Simulation summary

freestanding polar orthorhombic (Pmn2_1) HfO₂ (011) slab with 5 cation layers, indexed on a 3.4 × 5.1 × 3.8 Å cell, with 2 × (O replaced by 2 F) on each face per 43 Å² cell, faces named by its polarization as cut / r²SCAN+rVV10 (remark: not checked against measurements; the film left that phase as it relaxed, and what it became depends on the search) / effective coordination number in cation layer 1 (counted from the polarization's positive face) 6.5 / effective coordination number in cation layer 2 (counted from the polarization's positive face) 6.7 / effective coordination number in cation layer 3 (counted from the polarization's positive face) 6.7 / effective coordination number in cation layer 4 (counted from the polarization's positive face) 6.7 / effective coordination number in cation layer 5 (counted from the polarization's positive face) 6.5
NH* + O* → OH* + N* step on the Si/Ti-terminated (0001) facet of Ti₅Si₃ / rev-vdW-DF2 (remark: this method missed its lab check; the program warned about an electronic state; an adsorbed atom has sunk below the surface; a much lower path may exist) / activation barrier from the separately adsorbed reactants 3.40 eV
Dy₂O₃ in #206, Ru on the Dy site, site 8a, first shell 6 × O at 2.28 Å on average, in the dopant's best-case growth limit, with Ru at 0 eV and Dy at -6.49 eV versus their elemental reference phases / r²SCAN with HSE06 band edges (remark: the guest's 4f shell is frozen; not checked against measurements) / formation energy with Fermi level at valence band top (charge +2) -3.43 eV / formation energy with Fermi level at valence band top (charge +1) -1.30 eV / formation energy with Fermi level at valence band top (charge 0) 1.74 eV / formation energy with Fermi level at valence band top (charge -1) 5.58 eV / formation energy with Fermi level at valence band top (charge -2) 10.80 eV / formation energy with Fermi level at valence band top (charge -3) 15.86 eV
gas-phase conversion of Sn(CH₃O)₃Cl to Sn(CH₃O)₄ via protonolysis by CH₃OH with release of HCl / transition-state theory with Eckart tunneling on PW6B95-D3(BJ)//ωB97X-D3(BJ) (remark: the same calculation in ωB97M-V missed its lab check on rates) / log10 of the rate constant in cm³ molecule⁻¹ s⁻¹ (100 °C, high-pressure limit) -21.0 / log10 of the rate constant in cm³ molecule⁻¹ s⁻¹ (200 °C, high-pressure limit) -19.6 / log10 of the rate constant in cm³ molecule⁻¹ s⁻¹ (300 °C, high-pressure limit) -18.7 / log10 of the rate constant in cm³ molecule⁻¹ s⁻¹ (400 °C, high-pressure limit) -18.0
amorphous InGaZnO₄ quenched at 3 K/ps, O atom (bonded to 1 In, 1 Ga and 1 Zn; 2.02 Å from the defect) at interstitial H (charge +1; as a hydroxyl; nearest metals Ga at 2.4 Å, Zn at 2.5 Å, In at 2.6 Å, In at 3.1 Å and Zn at 3.1 Å) / HSE06 on r²SCAN geometries (remark: such values missed their lab check; a learned potential made the glass) / quadrupole coupling C_Q of ¹⁷O 5.29 MHz
clean anatase TiO₂(101) surface, surface Ti atom (bonded to 5 O, and to F of the adsorbate; 0.4 Å below the adsorbate-free surface's top heavy atom; one of 2 alike) beside reacted XeF2 (split into Xe (with no bond to the surface) and 2 × F (on Ti)), areal coverage of 0.86 per square nanometer / r²SCAN ΔSCF on r²SCAN+rVV10 geometries (remark: its lab check passed, but had no case like this; other products may be lower; less sure, as electrons probably drifted into a level that the hole pulls down; less sure for a transition metal in a compound) / core-level Ti 2p3/2 binding-energy shift (relative to the substrate's own line) 0.11 eV / final-state (screening) part of the Ti 2p3/2 shift (relative to the substrate's own line) 0.41 eV
AlN, Ca on the Al site complexed with Ge on the Al site, charge +1, spin 1/2, about C1 symmetry, nucleus: N with 4 Al at 1.86 to 1.91 Å, 2.79 Å from the atom with the most spin / DD-PBE0 on HSE06 geometries / isotropic ¹⁴N hyperfine coupling a 3.59 MHz / axial ¹⁴N hyperfine coupling b (A∥ = a + 2b) 3.22 MHz / quadrupole coupling eQVzz/h of ¹⁴N 0.11 MHz / net spin on the atom (in its Voronoi cell) 0.056 electrons
amorphous SiO2 with 4.1 OH per nm², band of the Si-O stretch of O bonded to Hf and Si (one mode per cell) at the reacting site before the step O-H* + O-Hf(OH)3* → (O)2Hf(OH)2* + H2O (earlier: HfCl4 binds at O-H and loses Cl as HCl, then H2O replaces the grafted group's Cl with OH, releasing HCl (three times)), 1.5 nm² cell / rev-vdW-DF2 (remark: such values missed their lab check in r2SCAN+rVV10; one small patch, and a learned potential made the glass) / harmonic wavenumber 1073 cm-1
In-Ga-Zn oxide (amorphous, 4:1:1 metal atomic ratio), O atom (of a hydroxyl; neighbours Zn at 1.98 Å (which has 4 O), In at 2.17 Å (6 O); H at 0.968 Å; 0.97 Å from the defect) at interstitial H (charge -1; as a hydroxyl; nearest metals Zn at 2.4 Å, In at 2.7 Å, In at 3.1 Å, Ga at 3.1 Å and Ga at 3.2 Å) / HSE06 on r²SCAN geometries (remark: such values missed their lab check; a learned potential made the glass; it may ionize in a larger cell; metals trap two of the electrons, and in HSE06 such forms are almost never as stable as charge +1; includes a lasting rearrangement of the glass; the sign means little, as η is near 1) / quadrupole coupling C_Q of ¹⁷O -6.54 MHz / field-gradient asymmetry η 0.91
interstitial H near the interface of SiO2 on Si(111), 3.4 Å into the amorphous SiO2 from interface 1, bonded to 1 O at charge +1, bonded to 1 Si at charge -1 / HISS (remark: one site in one model; one charge is only metastable; its rebonding leaves an atom further out short of a bond; the H stays a proton, with its electrons on the stack's own atoms; the same calculation in HSE06 missed its lab check) / transition level above valence band of Si (+1/0) 1.81 eV
zinc-blende-type AlN alloyed with Be and Ge at cation fractions of 4.17% and 4.17%, respectively, fully relaxed, single Al₄₄Be₂Ge₂N₄₈ SQS / HSE06 on r²SCAN+rVV10 geometries (remark: not checked against measurements) / energy relative to the wurtzite phase 56.5 meV per formula unit
HfF₄(100) with an extra HfF₄ formula unit, reaction Hf* + 4 F* + 4 H2(g) → HfH4(g) + 4 HF(g) at the added Hf atom (originally bonded to 6 F), periodic surface cell, 1.52 nm² in area / r²SCAN+rVV10 (remark: this method missed its lab check on which materials etch) / overall reaction energy per atom removed 11.74 eV
hydroxylated rutile SnO2(110), with 4.7 terminal OH and 4.7 bridging OH per nm², ordered monolayer of the silanetriol C6H8O3Si (O-H* + R-Si(OH)3 → O-Si(OH)2R* + H2O, R = phenyl) / optB88-vdW on rev-vdW-DF2 geometries (remark: this kind of calculation missed its lab check; sensitive to the slab's thickness; the silanes aren't cross-linked; at one density or more, includes a rearrangement of the surface) / packing density with the lowest energy per molecule (out of 3.11 and 4.66) 3.11 molecules/nm²
bare NiSi(010), in the setting Pnma, whose b is the shortest axis, surface Si atom (bonded to 4 Ni and Si, and to N of the adsorbate; 0.1 Å above the adsorbate-free surface's top heavy atom; one of 2 alike) beside intact adsorbed Hf(NMe2)4, coverage 0.44 per nm² / r²SCAN ΔSCF on r²SCAN+rVV10 geometries (remark: its lab check passed, but had no case like this; the thin slab distorts; the surface is metastable, as it has a lower form; partly dissociated, with a bond stretched by over 18%) / core-level Si 2p3/2 binding energy (from the Fermi level, calibrated to one measured line) 99.68 eV / core-level Si 2p3/2 binding-energy shift (relative to the substrate's own line) 0.11 eV / initial-state part of the Si 2p3/2 shift (relative to the substrate's own line) 0.01 eV / final-state (screening) part of the Si 2p3/2 shift (relative to the substrate's own line) 0.10 eV
an adatom of Pd on free-standing monolayer 1T-SnSe2 / dielectric-dependent range-separated hybrid r²SCAN / most stable charge with Fermi level in mid gap 0.00 e / highest stable charge 1 e / lowest stable charge 0.00 e
MoOCl₄ adsorbed on Si-terminated Mo₃Si(110) precovered with 14.8 H per nm², slab area 1.35 × 10⁻¹⁴ cm² per cell / rev-vdW-DF2 (remark: the layer rearranges into a higher form than its reference, and a lower one may exist; it may split as it lands) / longest Mo-Cl bond length within the adsorbate 2.62 Å / Mo-O bond length within the adsorbate 2.16 Å
Zr atom occupying an W site in amorphous W₃₉Si₂₃N₃₈, unweighted average over sites / DFT-r2SCAN (remark: a learned potential made the glass) / Bader charge of Zr 1.69 e / Bader volume of Zr 12.6 Å³ / magnetic moment of Zr 0 μB / distance from Zr to its nearest atom 2.15 Å
(0001)-oriented wurtzite-phase ZnO, surface-hydroxylated to 5.6 bridging OH groups/nm², surface O atom (bonded to H and 2 Zn; accepting an H bond from O; 0.2 Å above the adsorbate-free surface's top heavy atom) beside intact adsorbed SiF4, areal coverage of 0.92 per square nanometer / r²SCAN on r²SCAN+rVV10 geometries (remark: the slab has an unscreened polarization field; a bond of the surface opens) / Bader charge of O (ground state) -1.27 e / Bader charge of O (with the core hole, counting its charge) -0.82 e
MoCl₄* on Si-terminated tetragonal MoSi₂(112) with Cl* preadsorbed at 8.1 nm⁻², slab area 1.24 × 10⁻¹⁴ cm² per cell / RPBE//rev-vdW-DF2 (remark: the same calculation in rev-vdW-DF2 missed its lab check on clean surfaces; the surface itself rearranges; the layer has a lower arrangement that the search missed; may include a further rebuilding of the surface) / adsorption energy (negative if bound) 0.20 eV
K replacing Au at the Σ7 (321)[1̄11] symmetrical tilt grain boundary in face-centred cubic Au, coverage of 1 K per 0.32 nm² of grain boundary, loaded in tension perpendicular to the boundary at 0 K without Poisson contraction, 44-site bicrystal supercell with a smallest lateral dimension of 5.1 Å and boundaries separated by 12 Å, strain referenced to the pristine bicrystal's length / DFT-r2SCAN (remark: a rearranged structure's, as it gave way in part first, so it may depend much on the loading steps) / distance between the Au-Au neighbours that the load stretches most (at the highest stress) 5.99 Å / radius of the largest void, to the nearest nucleus (at the highest stress) 2.8 Å / largest lateral slip between neighbouring atoms (at the highest stress) 2.6 Å
Ti(HN(CH3)2)(N(CH3)2)Cp(NH) adsorbed on N/Ti-terminated TiN(100) / rev-vdW-DF2 (remark: some starts fell apart, so it may be short-lived) / shortest bond from adsorbate Ti to surface N 2.03 Å / shortest bond from adsorbate Ti to surface Ti 2.83 Å / shortest bond from adsorbate N to surface Ti 2.05 Å / longest Ti-N bond length within the adsorbate 2.46 Å / longest C-N bond length within the adsorbate 1.48 Å / longest C-C bond length within the adsorbate 1.44 Å
dissociation of adsorbed H₂O into OH* and H* on Ru(101̄5) carrying 0.6 p-cymene per nm², 1.69 nm² cell, cymene: p-cymene / optB88-vdW//rev-vdW-DF2 (remark: the same calculation in rev-vdW-DF2 missed its lab check on clean surfaces' barriers; the search may have missed a lower arrangement of the layer; the clean surface's cell may differ in width) / energy of the transition state less that on the clean surface, both relative to the gas 0.10 eV
NiSi₂ in #225, Y on the Ni site, chemical-potential range limited by precipitation of the pure elements or by vacancies forming spontaneously, without other compounds as competing phases / DFT-r2SCAN (remark: not checked against measurements) / solution energy (Ni-rich, Y from bulk Y) 4.32 eV / solution energy (Si-rich, Y from bulk Y) 3.98 eV
product complex of the gas-phase ligand exchange Cu(iPr-amd) + SiCl4 → CuCl + SiCl3N(C(CH3)(NCH(CH3)2))(CH(CH3)2), singlet; iPr-amd: N,N'-diisopropylacetamidinate / ωB97X-D3(BJ) / Cu-N distance (bond that the reaction breaks) 1.93 Å / Cu-N Mayer bond order (bond that the reaction breaks) 0.54 / Si-Cl distance (bond that the reaction breaks) 4.75 Å / Si-Cl Mayer bond order (bond that the reaction breaks) 0.00 / Cu-Cl distance (bond that the reaction forms) 2.10 Å / Cu-Cl Mayer bond order (bond that the reaction forms) 0.92
otherwise H-covered Si(110), band of the bend of GeH bonded to three Si (2 modes per cell) at the reacting site before the step Cl* + H* → HCl(g) (at two top atoms that face each other across a trough (Ge-Cl and Ge-H)), 1.3 nm² cell / DFT-PBEsol (remark: not checked against measurements; rough, from few k-points) / infrared intensity (per cell, summed over both in-plane directions) 450 km/mol
ligand redistribution WF₆(g) + GeH₄(g) → WHF₅(g) + GeH₃F(g) / PBE0-D3(BJ)//ωB97X-D3(BJ) (remark: not checked against measurements) / activation enthalpy at 298 K (from separated reactants, singlet path) 136.5 kJ/mol
fourth TS on the aqueous pathway for OH⁻-induced Si–O bond cleavage in the SiF₃–OSi(OH)₃ cluster representing SiO₂, 6 further explicit waters, etchant at 1 mol/L, associative path; at this point: 2 H transfers / ωB97M-V/SMD//B3LYP-D4 / Si-O Wiberg bond order (bond to the leaving group) 0.55 / intrinsic atomic orbital charge on the central Si 1.91 e / intrinsic atomic orbital charge on the leaving O -1.04 e
HfZrO4 in Pc, Ta on Hf's site next to interstitial H, polar orthorhombic phase, Hf and Zr in alternate (001) planes, charge -1, spin 1/2, about C1 symmetry, nucleus: Zr with 7 O at 2.03 to 2.27 Å, 3.42 Å from the atom with the most spin / r²SCAN on HSE06 geometries / net spin on the atom (in its Voronoi cell) 0.014 electrons
O vacancy near the Al₂O₃/In-terminated InP(001) interface, 0.1 Å into the amorphous Al2O3 from interface 1, the upper cation-terminated (001) face of InP against Al2O3, total charge 0, reaction: the O vacancy + H2 → 2 H on its cations / DFT-HSE06 (remark: one path at one site in one model; the products have a lower arrangement; not checked against measurements) / reverse barrier 1.09 eV / reaction energy (final less initial state) -0.10 eV
bixbyite Y₂O₃, N on the O site complexed with N on the O site, charge +4, C1 symmetry, atom: one of the defect's two N, with 1 N and 3 Y as neighbours / DFT-r2SCAN / single-atom (Einstein) wavenumber (stiffest axis, with all other atoms held) 1539 cm-1 / single-atom (Einstein) wavenumber (middle axis, with all other atoms held) 353 cm-1 / single-atom (Einstein) wavenumber (softest axis, with all other atoms held) 171 cm-1
the gas-phase ligand exchange TaH3I2 + SiH4 → TaH4I + SiH3I / r²SCAN-D4//ωB97X-D3(BJ) (remark: not checked against measurements) / reaction enthalpy at 298 K 121.3 kJ/mol
In-Ga-Zn oxide (amorphous, 1:3:2 metal atomic ratio), O atom (bonded to 1 In, 1 Ga and 2 Zn; 2.78 Å from the defect) at interstitial H (charge -1; as H on metal; nearest metals In at 1.8 Å, In at 2.3 Å, Ga at 2.4 Å, Ga at 2.7 Å and Ga at 3.1 Å) / DFT-r2SCAN (remark: such values missed their lab check; a learned potential made the glass; usually not the lowest form at this charge; includes a lasting rearrangement of the glass; the sign means little, as η is near 1) / quadrupole coupling C_Q of ¹⁷O 3.51 MHz / field-gradient asymmetry η 1